- rhombohedral Ba1 F6 Mo1 (11$\bar{2}$0) (R$\bar{3}$m), 11.2 Å film: BEEF-vdW (remark: doubtful) largest spin moment on one atom 1.756 μB
- orthorhombic As1 Cr1 Te1 (Pca2$_{1}$): TPSS largest spin moment on one atom 3.043 μB
- hexagonal delafossite YCuO$_{2}$, W$_{Cu}$, 1 in 8: DFT (r2SCAN) (remark: doubtful) largest spin moment on one atom 0.444 μB
- rhombohedral Fe3 Ir1 Si4 (R3), Ge$_{Si}$ (next to 6 Fe, 1 Ir and 6 Si), 1 in 16: r2SCAN+rVV10 (remark: doubtful: the cells may differ in a second way, such as a distortion that only some of them made, so their differences needn't come from the stated change) largest spin moment on one atom 1.563 μB
- Cl6 Cs2 Na1 Ti1, film with its surfaces parallel to the (110) planes, about 11 Å thick, with I for the outermost Cl: DFT-PBEsol largest spin moment on one atom 1.032 μB
- triclinic Bi1 Mn1 Nb1 O5 (P1): TASK largest spin moment on one atom 4.625 μB
- orthorhombic Gd2 O5 Zr1 (001) (Cmcm), 16.3 Å film: DFT (r2SCAN) largest spin moment on one atom 6.750 μB
- orthorhombic ferrous sulphate (Pmn2$_{1}$): MGGAC (remark: not the ground state) largest spin moment on one atom 3.732 μB; vs experiment: FeSO4 (orthorhombic, Cmcm): ordered moment 4.1 μB (for Fe, 4.2 K)
- K2NiO2, (110) film, about 11 Å thick, with Fe for the outermost Ni: DFT (r2SCAN) largest spin moment on one atom 3.332 μB
- cubic Co1 Fe2 Ge1 (110) (F$\bar{4}$3m), 4.0 Å film: hybrid DFT (HSE06) largest spin moment on one atom 3.257 μB
- Ce2S3, (001) film, about 8 Å thick: hybrid DFT (HSE06) largest spin moment on one atom 0.967 μB
- orthorhombic Bi1 I1 O2 Ra1 (Cmcm), Te$_{I}$, 1 in 8: AM05 (remark: doubtful: differences from other cells or methods may come from unequal k-meshes, smearings or other settings) largest spin moment on one atom 0.382 μB